DFT results

Within DFT-r2SCAN, a neutral native oxygen interstitial in BaW4O12 (Im-3m, No. 229) (34-atom cell) is found to have a largest shift of a host atom of 0.034 Å.

CrIr2Zn (P4/mmm, No. 123) was studied in DFT-PBEsol, where its elastic constant C13 equals 196.2 GPa, its elastic constant C33 equals 346.4 GPa, its elastic constant C44 equals 146.7 GPa, its Poisson's ratio (Hill average) equals 0.284, its longitudinal speed of sound in a polycrystal equals 5.316 km/s and its transverse speed of sound in a polycrystal equals 2.919 km/s.

Within DFT-HSE06, the (11-20) surface of KCuTe (P63/mmc) (8.8 Å film) is found to have a surface energy of 0.32 J/m2.

Nb substituting for Ti in TiMoS4 (P-6m2) (25% Nb) was studied in GFN1-xTB (tight binding) (remark: doubtful: it relaxed to a cell whose proportions differ from the given one's by over 8%), where its density of states within about 0.4 eV of the Fermi level equals 0.424 states/eV per atom.

A neutral Zr vacancy in Sr2ZrAlO6 (Fm-3m) (40-atom cell, from the pure elements) was studied in DFT-PBEsol, where its formation energy equals 16.75 eV.

Within DFT-r2SCAN, Ni substituting for Cu (site 1 of 2) in Cu3Si (Pmmn) (1 in 24) is found to have a density of states within about 0.4 eV of the Fermi level of 0.267 states/eV per atom.

MgAlGaGeN4 (Ima2) was studied in DFT-PBEsol, where its onset of strong absorption (10 per μm) equals 3.601 eV, its reflectance at 589 nm equals 18.08 %, its refractive index at 589 nm equals 2.474, its extinction coefficient at 589 nm equals 0.110, its refractive index at 193 nm equals 2.817 and its extinction coefficient at 193 nm equals 1.377.

Within DFT-PBEsol, the TiMnRhGe(110) surface (F-43m, No. 216) (10.5 Å film) is found to have a largest spin moment on one atom of 2.778 μB.

Within DFT-PBEsol, Cd substituting for Pd in CaPd2Au4 (I4/mmm) (1 in 8) is found to have a substitution energy of -0.41 eV.

B substituting for Te in NiAs-type ScTe (P63/mmc) (12.5% B) was studied in HISS, where its density of states within about 0.4 eV of the Fermi level equals 0.379 states/eV per atom.

Within rVV10, PuIr2Si2 (P4/nmm, No. 129) (remark: not the ground state) is found to have a density of states within about 0.2 eV of the Fermi level of 1.568 states/eV per atom, a spin polarisation near the Fermi level of 68.96 % and a largest spin moment on one atom of 4.750 μB.

A tin substitutional on phosphorus in LiPVO4F (P-1, No. 2) (1 in 4) was studied in DFT-PBEsol, where its density of states within about 0.4 eV of the Fermi level equals 0.328 states/eV per atom, its spin polarisation near the Fermi level equals 99.90 %, its net spin moment of the cell equals 7 μB and its largest spin moment on one atom equals 1.467 μB.

Cd2Zn4S3Se3 (Pm, No. 6) was studied in DFT-HSE06, where its calculated widest gap near the Fermi level equals 2.175 eV and its calculated gap between filled and empty levels equals 2.175 eV.

Within HSE12s, an oxygen substitutional on fluorine (2-fold site) in YCoF5 (C2/c, No. 15) (1 in 20) is found to have a calculated gap between filled and empty levels of 4.044 eV, a net spin moment of the cell of 13 μB and a largest spin moment on one atom of 3.065 μB.

Within AM05, Ti2ZnN MAX phase is found to have a density of states within about 0.4 eV of the Fermi level of 0.542 states/eV per atom.

the GaTaO4(110) surface (C2/m, No. 12) (3.6 Å film) was studied in DFT-PBEsol, where its surface energy equals 0.72 J/m2.

Within DFT-HSE06, the Co5Al(10-10) surface (P-62m, No. 189) (14.9 Å film) (remark: doubtful: the cells may be in different spin or electronic states, so their differences needn't come from the stated change) is found to have a density of states within about 0.2 eV of the Fermi level of 0.196 states/eV per atom, a spin polarisation near the Fermi level of 22.11 % and a largest spin moment on one atom of 2.027 μB.

the Fe5PtPdNi3(010) surface (Amm2, No. 38) (5.4 Å film) was studied in DFT-HSE06, where its work function equals 4.43 eV.

Hf3InN (Cmcm) was studied in optB88-vdW, where its density of states within about 0.4 eV of the Fermi level equals 0.496 states/eV per atom.

Within r²SCAN+D3(BJ)-ATM, the (100) surface of InAl4P5 (I-4) (17.5 Å film) is found to have a calculated band gap of 1.02 eV.

Within HSEsol, Ge3Si13 (P1, No. 1) is found to have a calculated widest gap near the Fermi level of 0.927 eV and a calculated gap between filled and empty levels of 0.927 eV.

Within DD-r²SCANH, a neutral Ga vacancy (next to 1 N) in Ga3NP2 (Imm2) (30-atom cell) (remark: doubtful: the k-mesh, or the interpolation on it, may be too coarse) is found to have a calculated widest gap near the Fermi level of 0.261 eV and a calculated gap between filled and empty levels of 0.261 eV.

Within DFT-PBEsol, Ru4Ir4Co (I4/mmm, No. 139) is found to have a density of states within about 0.2 eV of the Fermi level of 0.913 states/eV per atom, a shear modulus (Hill average) of 229.8 GPa, a Young's modulus (Hill average) of 567.3 GPa, an elastic constant C11 of 695.3 GPa, an elastic constant C12 of 145.7 GPa and an elastic constant C13 of 235.1 GPa.

Within DFT-r2SCAN, a zinc substitutional on silver (next to 8 Ag and 4 Au) in AuAg2 (Fddd, No. 70) (1 in 16) is found to have a lattice constant a of 5.853 Å, a lattice constant b of 5.858 Å, a lattice constant c of 24.13 Å, a mean distance from the doped site to its 12 nearest neighbours of 2.867 Å and a change in volume per atom of -0.784 %.